1. a free-standing (001) film of 6 cation layers cut from polar orthorhombic (Pca21) HfO2, polar axis c, 1×2 cell, with 2 × (OH⁻ added on the positive face and H⁺ added on the negative face), doped with 1 Al for Hf and 1 F for O per 52 Å² cell, dopants in the outermost cation layer at the polarization's positive face: LDA on r²SCAN+rVV10 geometries (remark: not checked against measurements) solution energy (taking up corundum and HF and giving off monoclinic HfO2 and H2O) -1.252 eV per Al
2. Al1 Ru1 [Pm-3m], free-standing (111) nanofilm (thickness 1.12 nm), 13 atomic layers, both faces Al-terminated, with 6.5 N atoms/nm² adsorbed in an ordered layer on the top face: PBEsol on rescaled r²SCAN geometries N(E_F) per atom of the conductor 0.790 states/(eV atom)
3. Al1 Ir1 [Pm-3m], free-standing (111) nanofilm (thickness 1.12 nm), 13 atomic layers, both faces Al-terminated: r2SCAN meta-GGA (remark: not checked against measurements) excess energy with respect to bulk at 0 K with metallic aluminum as the reference for surplus atoms 0.222 eV per atom, surface energy per nominal area at 0 K (excess atoms referenced to Al metal) 1.49 J m-2
4. surface reaction CH4_ads → CH3_ads + H_ads on HfN(100), Hf/N termination: harmonic transition-state theory on optB88-vdW//rev-vdW-DF2 (remark: the same calculation in rev-vdW-DF2 missed its lab check on barriers) log10 of the probability of reaction per surface impingement from the gas at 300 °C -10.2
5. Cu1 Hf5 Pb3 [P63/mcm], r2SCAN structure: PBEsol + Boltzmann transport with a constant mean free path (remark: the same calculation in r2SCAN missed its lab check; a component's sign depends on the scattering that is assumed; may not be converged; so anisotropic that a polycrystal's value can lie far from the mean) weak-field ordinary Hall coefficient at 295 K with the magnetic field along the a axis -1.15 ×10⁻¹⁰ m³/C, weak-field ordinary Hall constant at 295 K for a c-axis field (positive if hole-like) -1.94 ×10⁻¹⁰ m³/C, direction-averaged ordinary low-field Hall coefficient R_H at 295 K (negative for electrons) -1.41 ×10⁻¹⁰ m³/C
6. 4H-SiC, Sc_C, 4H polytype, hexagonal (h) C site, charge +1, Sc relaxed off the site, like an interstitial beside a vacancy, no free-carrier scattering, 1e20 defects/cm³: r²SCAN + T-matrix and Boltzmann transport (remark: this method missed its lab check on dopants that give free carriers; the defect's scattering is probably a little low) average rate of phonon scattering by defects at 2 THz 0.46 ns⁻¹, average rate of phonon scattering by defects at 3 THz 2.8 ns⁻¹, average rate of phonon scattering by defects at 4 THz 12 ns⁻¹, average rate of phonon scattering by defects at 6 THz 190 ns⁻¹, average rate of phonon scattering by defects at 8 THz 250 ns⁻¹, average rate of phonon scattering by defects at 12 THz 220 ns⁻¹
7. Mo(CH3C(CH2)(CH3)N)((CH3)3CN)(N(CH3)2)2 adsorbed on Si-terminated hexagonal MoSi2(10-11): r²SCAN+rVV10//rev-vdW-DF2 (remark: the same calculation in rev-vdW-DF2 missed its lab check; some starts fell apart, so it may be short-lived) formation energy referenced to solid Mo and gas-phase CH4, NH3 and H2 8.96 eV
8. Ru(C2H5)Cp(CO)2 adsorbed on Ru(0001) precovered with 5.0 C2H5 per nm², 1.59 nm² cell: rev-vdW-DF2 (remark: the search may have missed a lower arrangement of the layer; a rough estimate, and no saddle; the path's top lies elsewhere) barrier to passage of the molecule through the surface layer, measured from the gas phase 0.67 eV
9. amorphous InGaZnO4 with 6.9 OH per nm², reaction [C6H6N]* + MoO2Cl2 → Cl* + [C6H6N]MoO2Cl at a full inhibitor layer of aniline (bound by aniline + OH* → C6H6N* + H2O; 4.3 per nm²), less one molecule per cell,, 1.16 nm² cell: r²SCAN+rVV10 (remark: not checked against measurements; in the adsorbed product the ligand only bridges to the surface; one patch of a glass that a learned potential made; the slab has a lower form) reaction energy from the separated reactants to the adsorbed products -0.68 eV
10. the reaction TiCl* → Ti* + Cl* on Si/Ti-terminated C54-TiSi2(131) (axes a < b < c): harmonic transition-state theory on rev-vdW-DF2 (remark: this method missed its lab check on barriers) log10 k_fwd (s⁻¹) at 200 °C 3.6, log10 k_fwd (s⁻¹) at 300 °C 5.2, log10 k_fwd (s⁻¹) at 400 °C 6.2, log10 of the site-normalized backward rate constant in s⁻¹ at unit coverages, 300 °C 10.5
11. dipolar dissociation (DD) channel e⁻ + CHF2CHF → H⁻ + [C2HF3]⁺ + e⁻ (gas phase), parent molecule: 1,2,2-trifluoroethyl radical: CCSD(T)//ωB97X-D3(BJ) (remark: not checked against measurements) thermodynamic energy threshold E_thr at 0 K 11.18 eV
12. the aqueous cleavage of the Ti-O bond of Ti(OH)3-OTi(OH)3 (a cluster model of TiO2) by H3PO4, 3 further explicit waters, etchant at 1 mol/L, a path on which the metal first binds the new group: B3LYP-D4/C-PCM (remark: this method missed its lab check; rough, as its top isn't a saddle; B3LYP-D4 and ωB97M-V disagree, so the saddle may be misplaced; the metal has fewer neighbors than in many solids, so may react far more easily than its film; the metal may hold too few waters; ωB97M-V's barriers on metals are below measured ones; forms with a further bridge, which can be much lower, were left out) Gibbs free energy rise ΔG (25 °C, between the two barrier-defining points of ωB97M-V) 16.8 kJ mol⁻¹
13. gas-phase ion-pair formation e⁻ + ZnMe(OCH2CF3) → ZnMe⁺ + OCH2CF3⁻ + e⁻: B2GP-PLYP-D3(BJ)//ωB97X-D3(BJ) (remark: not checked against measurements) thermodynamic energy threshold E_thr at 0 K 8.78 eV
14. B4 ZnO, Cu_Zn-N_O, charge 0, spin 1, about C1 symmetry: PBEsol on HSE06 geometries total copper spin population 0.70 electrons, total nitrogen spin population 0.61 electrons, total oxygen spin population 0.50 electrons, total zinc spin population 0.19 electrons
15. Si-I, B_i, charge 0, spin 1/2, about Cs symmetry, nucleus: Si with 1 B at 1.98 Å and 3 Si at 2.36 to 2.52 Å, part of the defect, 1.98 Å from the atom with the most spin: PBEsol on HSE06 geometries (remark: this charge is never the stable one; the isotropic part lacks core polarization) Si-29 contact hyperfine constant -22.3 MHz, anisotropic ²⁹Si hyperfine constant b (A∥ = a + 2b) -7.64 MHz
16. gaseous Co(OH), name: hydroxocobalt: ωB97M-V//ωB97X-D3(BJ) (remark: spin-contaminated; not a one-electron transition, so may not be a spectrum's first strong band) Co 3d AO contribution to the ionized MO (vertical ionization) 93 %, O 2p AO contribution to the ionized MO (vertical ionization) 6 %, RMS radius of the vertically ionized orbital 0.8 angstrom
17. H in place of O at the 180° domain wall on (010) in polar orthorhombic (Pca21) HfO2, with the tetragonal pattern kept and the polar layers in register, charge +1, defect at (0.25, 0.75, 0.25) of the non-polar parent's cell, 3-fold O site, one defect per 53 Å² of wall: r²SCAN+rVV10 minimum bond length at H in the minimum-energy configuration at the domain wall 2.08 angstrom, H Bader charge at the energetically favored wall site -0.65 e, minimum H bond length in the lower-energy domain 2.10 angstrom, Bader charge on H in the energetically favoured domain -0.65 e
18. loss of O⁻ from MoOF on gas-phase electron attachment to leave neutral MoF: ωB97M-V//ωB97X-D3(BJ) (remark: not checked against measurements; unsure, as CCSD(T) disagrees) thermodynamic energy threshold E_thr at 0 K 4.85 eV
19. Cu(111) (clean surface), tetrakis(dimethylamido)hafnium adsorbed on a full inhibitor layer of CF3COOH (bound by CF3COOH → C2O2F3* + ½ H2; 6.1 per nm²), less one molecule per cell,, 1.48 nm² cell, gas at 10 Pa: transition-state theory on rev-vdW-DF2//r²SCAN+rVV10 (remark: not checked against measurements; with estimated vibrations) lg θ_eq for molecular adsorption at 250 °C, with no reactions considered -11.6
20. the reaction SiF2I2* → SiFI2* + F* on Si-terminated CoSi2(111): rev-vdW-DF2 (remark: this method missed its lab check; the path may rise further; only an estimate, as no saddle converged) forward activation barrier from the adsorbed reactant 0.98 eV, transition-state energy referenced to the vapour-phase reactant 0.51 eV
21. reaction of adsorbed Co(CH2CHCH2) with adsorbed H to give adsorbed Co and adsorbed CH3CHCH2 on the (0001) surface of cobalt: RPBE//rev-vdW-DF2 (remark: this method puts whole depositions too far uphill) energy change of the surface reaction, each species adsorbed on its own -0.01 eV
22. transition structure for forming SiHCl2 and CHF3 from SiH2Cl2 and CF3 by gas-phase abstraction, doublet path: ωB97X-D3(BJ) d(Si–H) of the breaking bond 1.61 angstrom, bond order (Mayer) of the Si–H bond undergoing cleavage 0.67, bond-forming C···H distance 1.56 angstrom, BO_Mayer(C–H) of the forming bond 0.31
23. binding of F⁻ to [CeF3(H2O)3] in water to give [CeF4(H2O)2]⁻ and H2O: ωB97M-V/SMD//B3LYP-D4 with no outer waters (remark: this method missed its lab check; the method's mean absolute error on like measurements is 8.1 log units) log K for binding at 25 °C 10.9, standard molar Gibbs energy of reaction at 25 °C -62.2 kJ mol⁻¹
24. beta-Si3N4 [P63/m], Si_N-V_N, on the N site with 3 Si neighbours at a mean 1.73 Å and the N site with 3 Si neighbours at a mean 1.74 Å, net spin 1 μB at charge +3 and 0 μB at charge +2: r2SCAN meta-GGA (remark: the pair isn't bound at some charges; one charge would lose its carrier to a band) total mass-weighted distortion ΔQ (+3/+2) 1.15 amu^½ Å, largest atomic displacement between the +3 and +2 charge states 0.12 angstrom
25. an O vacancy near the interface of amorphous Al2O3 on amorphous InGa3Zn2O8, 0.7 Å into the amorphous Al2O3 from interface 1, total charge +1, reaction: H in the O vacancy → the vacancy + H on a nearby anion: r²SCAN + transition-state theory with a kT/h prefactor (remark: one path at one site in one model; not checked against measurements) base-10 logarithm of the zero-point-corrected forward rate in s⁻¹ at 125 °C -19.0, base-10 logarithm of the zero-point-corrected forward rate in s⁻¹ at 400 °C -5.7
26. single Rh atom adsorbed on Mo(100): transition-state theory on RPBE with PBEsol's prefactor (remark: the same calculation in r2SCAN+rVV10 missed its lab check on barriers) hopping rate per path in the easiest direction at 25 °C 0.36 s⁻¹, hopping rate per path in the easiest direction at 100 °C 130 s⁻¹, hopping rate per path in the easiest direction at 250 °C 120000 s⁻¹, hopping rate per path in the easiest direction at 400 °C 4.9e+06 s⁻¹
27. a-Al2O3 (7.2 OH/nm²), Si atom (bonded to C and 3 Cl, and to O of the surface) of intact adsorbed SiMeCl3, coverage 0.90 per nm²: r²SCAN ΔSCF on r²SCAN+rVV10 geometries (remark: its lab check passed, but had no case like this; one small patch, and a learned potential made the glass; the surface is metastable, as it has a lower form; at best metastable, as a reacted form is lower; a bond of the surface opens) E_B(Si 2p3/2) (adsorbate-free surface E_vac = 0, calibrated to one experimental line) 107.81 eV
28. Mo substituting for one Co atom at a depth of 4.1 Å in Al/Co-terminated CoAl(110): RPBE on rescaled rev-vdW-DF2 geometries (remark: the same calculation in rev-vdW-DF2 missed its lab check on pure metals) Mo-on-Co substitutional formation energy E_form with chemical potentials from the elemental solids (Co ferromagnetic) 2.20 eV
29. quartz (SiO2) [P3221], Al_Si-H_i, charge 0, C1 symmetry: r2SCAN meta-GGA H–O bond length at the defect 0.980 angstrom, H...O separation between the hydrogen of the defect and the closest acceptor it points towards 2.188 angstrom, net integrated spin magnetization 0 Bohr magnetons
30. baddeleyite-type HfO2, Ta_i, charge 0, spin 1/2, about C1 symmetry, nucleus: Hf with 7 O at 2.03 to 2.26 Å, 5.19 Å from the atom with the most spin: DD-PBE0 on HSE06 geometries (remark: hardly checked against measurements for such a metal; the orbital term is left out, and may be large; the isotropic part lacks core polarization) ¹⁷⁷Hf Fermi contact hyperfine interaction 11.2 MHz, axial part (A∥ − A_iso)/2 of the ¹⁷⁷Hf hyperfine tensor 0.48 MHz
31. reaction Pb(OH)4(g) + e⁻ → Pb(OH)3⁺(g) + OH(g) + 2e⁻: CCSD(T)//ωB97X-D3(BJ) (remark: not checked against measurements) thermodynamic energy threshold E_thr at 0 K 11.23 eV
32. In-Ga-Zn oxide (amorphous, 4:2:3 metal atomic ratio), O atom (neighbours Ga at 1.90 Å (which has 4 O), Ga at 1.99 Å (4 O), In at 2.19 Å (5 O), In at 2.54 Å (5 O); 2.11 Å from the defect) at an O vacancy (charge +2; the missing O was bonded to 3 In; nearest metals In at 2.3 Å, In at 2.4 Å, In at 2.7 Å, Ga at 3.0 Å and Zn at 3.1 Å): r2SCAN meta-GGA (remark: such values missed their lab check; a learned potential made the glass; includes a lasting rearrangement of the glass; the sign means little, as η is near 1) ¹⁷O C_Q -2.94 MHz, quadrupole asymmetry parameter η 0.84